First-principles data

Calculations on YScCu₂O₂Se₂ in P4mm, #99 with DFT (LDA) yield a calculated band gap of 1.04 eV. Calculations on Sc₂AsO in R-3m, #166 with DFT-PBEsol (remark: without LO-TO splitting) yield an ω_max(Γ) of 346 1/cm. With vdW-DF3-opt1, we obtain for LaPt₂Au in P4/mmm, #123 a mean density of states in a window of roughly ±0.2 eV centred on EF of 0.346 states/eV per atom and a Fermi velocity averaged over the Fermi surface of 3.926 10⁵ m/s. With DFT (LDA), we obtain for GeHf2C3 in P3m1 a formation energy of 0.04 eV atom⁻¹. Calculations on TaWMo₂C₄ in P3m1, #156 with BLYP yield a mean density of states in a window of roughly ±0.2 eV centred on EF of 0.341 states/eV per atom. With DFT-HSE06, we obtain for Sr₂CaZn₂P₄ in C2/m, #12 a formation energy of -0.96 eV atom⁻¹. Calculations on MgCd2Be2Te5 in I-4m2 (+2.25% shear strain between [001] and [110]) with DFT-r2SCAN yield a calculated direct gap Eg,dir of 2.096 eV. With vdW-DF2, we obtain for RhPt₃ in I4/mmm, #139 a mean atomic volume of 16.9 Å³ per atom. With DFT-PBEsol, we obtain for AgCuHgPbTe4 in I-4 a wavenumber of the lowest-lying optical phonon at the Brillouin zone centre (negative if imaginary) of 29.69 1/cm. With DFT (LDA), we obtain for In₄NAs₂Sb in R3m, #160 a mean atomic volume of 25.7 Å³ per atom. With DFT-PBEsol, we obtain for CdSnCl₆ in R-3, #148 an elastic constant C33 of 54.11 GPa, an elastic constant C44 of 17.73 GPa, a νH of 0.258, a polycrystalline P-wave velocity of 3.420 km/s, a shear sound speed (polycrystalline) of 1.954 km/s and a θD from the mean sound velocity of 222.5 K. With DFT-HSE06, we obtain for Ba₄AsSe₂I in P2/m, #10 a calculated direct gap Eg,dir of 0.994 eV.